First-principles data

Ca2 Fe6 P6 Y1 [I4/mmm] | r²SCAN | E<sub>form</sub> -0.8 eV per atom
Co1 O6 Ru1 Sr3 [C2/c] | r2SCAN+U | E<sub>form</sub> -2.4 eV per atom